Calculated properties

tetragonal SiS2 (space group No. 122), (112) face by r²SCAN -> surface energy γ 0.66 J m⁻²
La3Co4Si4 (space group No. 71), (114) face by r²SCAN -> surface energy γ 1.24 J m⁻²
TlSe-type TlInTe2, (310) face by r2SCAN+rVV10 -> surface energy γ 0.38 J m⁻²
Mn3FeCo4 (space group P4/mmm), (104) surface by r²SCAN -> surface energy γ 2.48 J m⁻²
Nd2Au5Zn5 (space group Pmmm), (001) surface by r²SCAN -> surface energy γ 1.05 J m⁻²
Ti2SnO5 (space group Pmmn), (001) surface by r²SCAN -> surface energy γ 0.49 J m⁻²
Y2AuZn16 (space group No. 160), (12-32) face by r²SCAN -> surface energy γ 1.26 J m⁻²
Cu7Ag (space group No. 123), (104) face by r²SCAN -> surface energy γ 1.40 J m⁻²
Cu3HfTe4 (space group No. 215), (111) face by r²SCAN -> surface energy γ 0.48 J m⁻²
LiTaTeO6 (space group R3), (11-26) surface by GGA-PBEsol -> surface energy γ 1.29 J m⁻²
SrAg (space group Pnma), (001) surface by r²SCAN -> surface energy γ 0.52 J m⁻²
Cu2HgSnTe4 (space group I-4), (121) surface by r2SCAN+rVV10 -> surface energy γ 0.49 J m⁻²
Hf3SiC2 (space group P63/mmc), (10-10) surface by r²SCAN -> surface energy γ 2.07 J m⁻²
ErMo6S8 (space group No. 148), (10-10) face by r²SCAN -> surface energy γ 0.74 J m⁻²
Be15Sn16BP32 (space group No. 81), (112) face by r²SCAN -> surface energy γ 0.96 J m⁻²
AgAuSe4 (space group No. 11), (10-2) face by r²SCAN -> surface energy γ 0.26 J m⁻²
Nb2S (space group C2/m), (001) surface by r²SCAN -> surface energy γ 0.89 J m⁻²
InBF4 (space group No. 62), (012) face by r2SCAN+rVV10 -> surface energy γ 0.21 J m⁻²
Rh2FeSn (space group No. 225), (111) face by r²SCAN -> surface energy γ 1.67 J m⁻²
tetragonal CuCr2O4 (space group No. 141), (001) face by r2SCAN+U -> surface energy γ 1.32 J m⁻²
Ag8Cd3HfGe4Te12Se4 (space group No. 8), (001) face by r2SCAN+rVV10 -> surface energy γ 0.32 J m⁻²
Ba8Ta7ReO16N8 (space group P4mm), (001) surface by r²SCAN (remark: may be polar) -> surface energy γ 1.06 J m⁻²
Cu6Zn3Sn3Se4S8 (space group No. 8), (001) face by r²SCAN -> surface energy γ 0.38 J m⁻²
SnTe5 (space group No. 10), (001) face by r²SCAN -> surface energy γ 0.09 J m⁻²